Formula & Case & Functional & Remark & NQCC C_Q for ¹⁷O [MHz] & EFG asymmetry parameter η \\
\hline
amorphous InGaZnO4 of low density (4.75 g/cm³) & O atom (bonded to 1 In and 2 Ga; 2.78 Å from the defect) at an O vacancy holding one H (charge +1; as H on metal; the missing O was bonded to 1 Ga and 3 Zn; nearest metals Ga at 1.7 Å, Zn at 2.0 Å, Zn at 2.3 Å, Zn at 2.6 Å and Ga at 3.8 Å) & DFT (r2SCAN) & such values missed their lab check; a learned potential made the glass & 4.28 & 0.05 \\